{"formula": "AlGaSnI6", "sg": "R3", "case": "+1% uniaxial strain along [1-100]", "xc": "HSE06+D3(BJ)", "volume [Å³/atom]": 38}
{"formula": "Sr₃Zn₃Bi₂AsH₃", "sg": "R3", "xc": "LDA", "volume [Å³/atom]": 20}